Computed values

wurtzite Al0.83Sc0.17N alloyed with Y at 2.08% of the cation sites, no applied stress, one SQS realization with cell contents Al39Sc8YN48, uniformly poled (one domain) by r2SCAN+rVV10 => clamped-ion piezoelectric stress constant e33 -0.50 C/m2, ionic contribution to the piezoelectric coefficient e33 2.45 C/m2, elastic constant C33 without internal-strain relaxation 406 GPa
wurtzite Al0.75Sc0.25N with Zn on 2.08% of the cation sites and Si on 2.08% of the cation sites, stress-free, one quasi-random Al34Sc12SiZnN48 cell, single domain by r2SCAN+rVV10 => clamped-ion piezoelectric stress constant e33 -0.53 C/m2, ionic contribution to the piezoelectric coefficient e33 2.67 C/m2, elastic constant C33 without internal-strain relaxation 392 GPa
HfO2 (polar orthorhombic, Pca2_1) with La on 6.25% of cation sites and O-site vacancies of which 1.56% of O sites are compensating and 1.56% uncompensated, fully relaxed (zero stress), one Hf30La2O62 SQS realization, single ferroelectric domain, Voigt axes 1 ∥ long lattice vector and 3 ∥ P counted from fluorite by r2SCAN+rVV10 => clamped-ion piezoelectric stress constant e33 0.55 C/m2, ionic contribution to the piezoelectric coefficient e33 -2.08 C/m2, elastic constant C33 without internal-strain relaxation 430 GPa
wurtzite BeO alloyed with Zn at 50% of the cation sites, no applied stress, one SQS realization with cell contents Be24Zn24O48, uniformly poled (one domain) by r2SCAN+rVV10 => clamped-ion piezoelectric stress constant e33 -0.60 C/m2, ionic contribution to the piezoelectric coefficient e33 1.75 C/m2, elastic constant C33 without internal-strain relaxation 399 GPa
wurtzite Al0.67Sc0.33N with Ga on 16.7% of the cation sites, (0001) film at -1% biaxial strain, one quasi-random Al24Sc16Ga8N48 cell, single domain by r2SCAN+rVV10 => clamped-ion piezoelectric stress constant e33 -0.68 C/m2, ionic contribution to the piezoelectric coefficient e33 2.65 C/m2, elastic constant C33 without internal-strain relaxation 378 GPa
polar orthorhombic Hf0.5Zr0.5O2 (space group 29) with cation-site Y at 6.25% and compensating O vacancies on 1.56% of the O sublattice, fully relaxed (zero stress), one Hf15Zr15Y2O63 SQS realization, single ferroelectric domain, Voigt axes 1 ∥ long lattice vector and 3 ∥ P counted from fluorite by r2SCAN+rVV10 => clamped-ion piezoelectric stress constant e33 0.59 C/m2, ionic contribution to the piezoelectric coefficient e33 -2.02 C/m2, elastic constant C33 without internal-strain relaxation 429 GPa
wurtzite AlN co-doped with Ca (8.33% of cation sites) and Ta (4.17% of cation sites), no applied stress, one SQS realization with cell contents Al42Ca4Ta2N48, uniformly poled (one domain) by r2SCAN+rVV10 => clamped-ion piezoelectric stress constant e33 -0.46 C/m2, ionic contribution to the piezoelectric coefficient e33 2.15 C/m2, elastic constant C33 without internal-strain relaxation 426 GPa
polar orthorhombic (Pca21) ZrO2 with Y on 12.5% of the cation sites and compensating vacancies on 3.12% of the O sites, with the dopants filling adjacent cation planes in turn, normal to the polar phase's b axis, stress-free Zr28Y4O62 cell, monodomain, 1 = long axis, 3 = polarization direction with fluorite as the nonpolar reference by r2SCAN+rVV10 (remark: the polar phase is strongly distorted; functionals disagree widely) => clamped-ion piezoelectric stress constant e33 0.44 C/m2, ionic contribution to the piezoelectric coefficient e33 -0.84 C/m2